Simulation summary

compound & symmetry & method & result \\
\hline
orthorhombic Ti$_2$IrCu$_5$ & No. 21 & PET-OMat-S (machine-learned potential) & lowest optical phonon at the zone centre (negative if imaginary) 85.90 cm⁻¹ \\
tetragonal RuPd & No. 129 & MGGAC & computed band gap 0.0 eV \\